Calculated properties

InGa4P2N2Sb [Imm2]; PET-OMat-S (machine-learned potential) (remark: doubtful: the cell and its end members may not have kept one structure); ΔH<sub>mix</sub> relative to InGa<sub>4</sub>P<sub>4</sub>Sb (Imm2) and InGa<sub>4</sub>N<sub>4</sub>Sb (Imm2) 105.0 meV/atom